Calculated properties

When the etch step (*O)2SiF2 + HF(g) → (*O)SiF3 + *OH (HF breaking the Si-O back bond, with a neighbouring group of the surface as the proton's relay; once the site has reacted with 1 HF) on amorphous SiO2 with 1.4 free OH per nm² (at the Si that starts bonded to F at 1.58, F at 1.58, O at 1.59 and O at 1.60 Å, whose 1.60 Å bond breaks, 1.45 nm² cell) is calculated with RPBE//r2SCAN+rVV10 (remark: not checked against measurements; one patch of a glass that a learned potential made; one site of one small amorphous model; the surface is metastable, as it has a lower form), the binding energy of the reactant to the surface (negative if bound) is 0.02 eV and the E(product) − E(separated reactants) at the best site found is -0.59 eV. When the etch step (*Ge)SiH3 + HCl(g) → *GeH + SiH3Cl(g) (HCl breaking the last Si-Ge back bond) on H-covered Ge(111) with one adatom bound to each topmost Ge (1.25 nm² surface cell) is calculated with RPBE//r2SCAN+rVV10 (remark: not checked against measurements), the binding energy of the reactant to the surface (negative if bound) is 0.04 eV, the energy of reaction for infinitely separated reactants and products is -0.61 eV, the reaction energy from separated reactants to adsorbed products is -0.45 eV and the energy required to desorb the volatile reaction product is -0.16 eV.